formula; case; theory; remark; result
α-cristobalite SiO2(101) with 4.9 single silanols per nm²; ordered monolayer of the silanetriol C2H8O3Si (O-H* + R-Si(OH)3 → O-Si(OH)2R* + H2O, R = ethyl); optB88-vdW on rev-vdW-DF2 geometries; "not checked against measurements; the silanes aren't cross-linked; a small difference, which magnifies errors"; differential reaction energy per molecule from 2.45 to 4.90 molecules/nm² (negative = favorable) -0.9 eV
bare Cu(111); inhibitor layer of 1-hexene (bound by BuCHCH2 → C6H11* + ½ H2), 1.48 nm² cell; r²SCAN+rVV10; "this method missed its lab check on layers' densities and losses; the full layer is unfavourable at 200 °C and 100 Pa"; "coverage-dependent reaction energy per added molecule (2 to 2.7 molecules per nm²) 0.04 eV; coverage-dependent reaction energy per added molecule (2.7 to 3.4 molecules per nm²) 0.44 eV"
clean (110) facet of Mo; inhibitor layer of HCOOH (bound by HCOOH → CHO2* + ½ H2), 1.54 nm² surface unit cell; RPBE//r²SCAN+rVV10; "r2SCAN+rVV10 missed its lab check on layers' densities and losses; its electronic state is in doubt; the full layer is bonded otherwise than a lone molecule"; coverage-dependent reaction energy per added molecule (7.2 to 7.8 molecules per nm²) 1.09 eV
amorphous HfO2 with 6.7 OH per nm²; inhibitor layer of (tert-butyl)(dimethylamino)dimethylsilane (bound by SiMe2(tBu)(NMe2) + H* → SiC6H15* + C2H7N), 1.19 nm² cell; ωB97M-V//r²SCAN+rVV10; "r2SCAN+rVV10 missed its lab check on layers' densities and losses; one patch of a glass that a learned potential made; this layer may not form"; "coverage-dependent reaction energy per added molecule (0 to 0.8 molecules per nm²) -1.10 eV; coverage-dependent reaction energy per added molecule (0.8 to 1.7 molecules per nm²) -1.36 eV; coverage-dependent reaction energy per added molecule (1.7 to 2.5 molecules per nm²) -0.01 eV"
bare α-Al2O3(0001); ordered monolayer of the phosphonic acid C11H23O3P (R-PO(OH)2 → RPO3H* + H*, R = undec-10-enyl, H* on a surface anion); BEEF-vdW on rev-vdW-DF2 geometries; "not checked against measurements; a small difference, which magnifies errors; at one density or more, protons moved, so the layer isn't quite the equation's product; at one density or more, includes a rearrangement of the surface"; "differential reaction energy per molecule from 2.56 to 3.41 molecules/nm² (negative = favorable) -2.3 eV; differential reaction energy per molecule from 3.41 to 5.11 molecules/nm² (negative = favorable) -2.0 eV"
bare W(110); inhibitor layer of pyrrole (bound by pyrrole → C4H4N* + ½ H2), 1.48 nm² cell; rev-vdW-DF2//r²SCAN+rVV10; "r2SCAN+rVV10 missed its lab check on layers' densities and losses; the full layer is unfavourable at 200 °C and 100 Pa"; "coverage-dependent reaction energy per added molecule (4 to 4.7 molecules per nm²) -0.21 eV; coverage-dependent reaction energy per added molecule (4.7 to 5.4 molecules per nm²) 1.00 eV"